Calculated properties

- monoclinic MgGa₂HfN₄ (P2/m): HSE06 calculated direct gap Eg,dir 2.739 eV, hole eff. mass (directional harmonic avg.) 0.653 mₑ, median photon energy of the optical transitions 7.829 eV